Simulation summary

## amorphous multicomponent oxide with In, Ga and Zn cations in a mole ratio of 3:2:1, In atom (with a share of the trapped electrons; neighbours O at 2.08, 2.20 and 2.32 Å; nearest metal In at 3.14 Å; 1.65 Å from the defect) at an O vacancy (charge 0; the missing O was bonded to 2 In and 1 Ga; nearest metals In at 1.7 Å, In at 1.8 Å, Ga at 2.4 Å, In at 3.0 Å and Ga at 3.4 Å)
LAK ΔSCF on r²SCAN geometries results
remark: not checked against measurements; a learned potential made the glass
In 3d binding energy relative to the average for indium in the defect-free film: -0.60 eV

## Rh_n (n = 4) on O-precovered Ru(0001) (¼ ML O in hcp hollows, 2×2 periodicity), lowest-energy 3D or upright configuration
r²SCAN+rVV10 results
remark: the slab's magnetism may be an artefact
shortest Rh-Rh distance in the cluster: 2.45 Å
minimum distance to surface Ru atoms: 2.55 Å
net atomic charge summed over the cluster, Bader method: 0.05 e
sum of the Hirshfeld spin moments of the cluster atoms: 0.0 μB
binding energy of the cluster to the surface, relative to the free cluster in the same frozen geometry (positive if bound): 8.38 eV

## rhombohedral Bi2Te3 in R-3m, interstitial F
r²SCAN+rVV10 results
fluorine Bader net charge at a total defect charge of +1: -0.78 e
fluorine Bader net charge at a total defect charge of -1: -0.83 e

## Ir(111), with a quarter layer of O in fcc hollows (2×2), surface Ir atom (bonded to H and 9 Ir; 1.2 Å below the adsorbate-free surface's top heavy atom) beside reacted pyridine (split into C5H4N (on Ir and O) and H (on Ir)), coverage 0.98 per nm²
r²SCAN ΔSCF on r²SCAN+rVV10 geometries results
remark: its lab check passed, but had no case like this; other products may be lower
BE(Ir 4f7/2) relative to the Fermi edge with single-line experimental calibration: 60.67 eV
Ir 4f7/2 core-level shift with respect to the substrate line: -0.14 eV
Ir 4f7/2 BE shift from the substrate line (initial-state part only): -0.31 eV
final-state term of ΔEB(Ir 4f7/2) relative to the substrate peak: 0.17 eV

## amorphous multicomponent oxide with In, Ga and Zn cations in a mole ratio of 1:2:1, O atom (neighbours Zn at 1.98 Å (which has 4 O), Zn at 2.00 Å (4 O), In at 2.17 Å (6 O), In at 2.22 Å (5 O); 2.65 Å from the defect) at interstitial H (charge -1; as H on metal; nearest metals In at 1.8 Å, Ga at 2.2 Å, Ga at 2.7 Å, Zn at 3.1 Å and In at 3.1 Å)
HSE06 ΔSCF on r²SCAN geometries results
remark: not checked against measurements; a learned potential made the glass; usually not the lowest form at this charge; without the cell's charged background, about 0.2 eV higher per unit of positive charge
O 1s binding energy relative to the average for oxygen in the defect-free film: -0.54 eV

## glassy AlN, one He atom, at the bottleneck found in one amorphous cell, encircled by 4 Al and 4 N atoms, centered 1.69 Å from the closest unperturbed network atom, He and Al making the closest contact at 1.82 Å
r²SCAN on r²SCAN+rVV10 geometries results
remark: not checked against measurements; a learned potential made the glass
percolation barrier for permeation through the glass, measured from the free gas: 2.23 eV
bottleneck energy of the easiest diffusion path through the glass, relative to the most stable site: 1.58 eV

## gaseous AlMe2(AsH3), name: (arsine)dimethylaluminium
ωB97X-D3(BJ) results
Al–C distance (center to ligand): 1.977 Å
internuclear separation R(Al–As): 2.607 Å
smallest arsenic–aluminum–carbon angle: 100 deg
largest arsenic–aluminum–carbon bond angle: 101 deg
C–Al–C angle: 119 deg

## gas-phase W(CO)5(PH3) fragmentation yielding W(CO)4(PH3) and CO
ωB97M-V//ωB97X-D3(BJ) results
remark: not checked against measurements
bond dissociation energy D_0: 1.91 eV

## fluorine incorporated in place of oxygen in an amorphous InGaZnO4 network quenched at 3 kelvin per picosecond, O site, original bond lengths 1.82 Å (Ga), 1.91 Å (Zn), 2.07 Å (In)
r²SCAN results
remark: a learned potential made the glass; not checked against measurements; one site in one model
ΔE for filling V_O with ½F2 (q = 0 → +1, EF = E_CBM, negative if favorable): -4.28 eV
ΔE for filling V_O with ½F2 (q = +2 → +1, EF = E_CBM, negative if favorable): -5.42 eV

## Σ83 (735)[11-2] symmetric tilt grain boundary in bcc Mo
r²SCAN results
shortest Mo–Mo interatomic distance: 2.40 Å

## amorphous In-Zn oxide (In:Zn = 1:2), O atom (neighbours Zn at 1.96 Å (which has 4 O), In at 2.07 Å (4 O), In at 2.12 Å (6 O), Zn at 2.49 Å (4 O); 2.58 Å from the defect) at interstitial H (charge -1; as H on metal; nearest metals Zn at 1.7 Å, Zn at 1.8 Å, In at 2.1 Å, Zn at 3.1 Å and Zn at 3.7 Å)
HSE06 ΔSCF on r²SCAN geometries results
remark: not checked against measurements; a learned potential made the glass; usually not the lowest form at this charge; without the cell's charged background, about 0.2 eV higher per unit of positive charge
O 1s binding energy relative to the average for oxygen in the defect-free film: -0.15 eV

## β-silicon nitride, palladium at an interstitial site
r²SCAN results
nearest-neighbour distance dNN of Pd (neighbour: N), charge +2: 2.42 Å
nearest-neighbour distance dNN of Pd (neighbour: N), charge +1: 2.42 Å
nearest-neighbour distance dNN of Pd (neighbour: N), charge 0: 2.41 Å
nearest-neighbour distance dNN of Pd (neighbour: Si), charge -2: 2.39 Å

## C15 LaNi2, crystal structure from r2SCAN
HSE06 + Boltzmann transport with a constant mean free path results
remark: the same calculation in r2SCAN missed its lab check
single-band carrier concentration at 295 K from the absolute value of the mean RH: 1.70 ×10²² cm⁻³
Hall mobility per nm of mean free path at 295 K: 2.33 cm² V⁻¹ s⁻¹

## Si(110), with one H on each top Si atom, etch step Cl2(g) → Cl (on a further Si) + Cl (on the site's own Si and its neighbour H), with the surface's Si-H (the named bond) parted (the first reaction of Cl2 near the Si-H end group's bond of (*Si)(*SiH)2SiH), 1.25 nm² cell
r²SCAN+rVV10 results
change Δp in the outward component of the cell's electric dipole moment from the starting surface to the activated complex: -0.66 e Å
transition-state Hirshfeld charge of the reacting hydrogen atom: 0.03 e
outward supercell dipole with surface-bound products minus that of the starting surface: -0.09 e Å

## SiHCl3 on clean Rh(111), coverage 1.01 per nm², reacted: split into SiCl2 (on Rh), H (on Rh) and Cl (on Rh), 1 Si-H and 1 Si-Cl bonds opened
vdW-DF2 results
remark: the same calculation in r2SCAN+rVV10 missed its lab check; other products may be lower
reactive adsorption energy from the gas (negative if exothermic): -1.79 eV

## gas-phase abstraction Ni(tmeda)Cl2 + CH3 → Ni(tmeda)Cl + CH3Cl, tmeda: tetramethylethylenediamine
ωB97M-V//ωB97X-D3(BJ) results
remark: this method missed its lab check on transition metals' reaction enthalpies
enthalpy of reaction at 298 K: -3.6 kJ mol⁻¹
ΔG_rxn (100 °C, 1 bar): -9.5 kJ mol⁻¹
ΔG_rxn (200 °C, 1 bar): -10.4 kJ mol⁻¹
ΔG_rxn (300 °C, 1 bar): -10.8 kJ mol⁻¹
ΔG_rxn (400 °C, 1 bar): -11.0 kJ mol⁻¹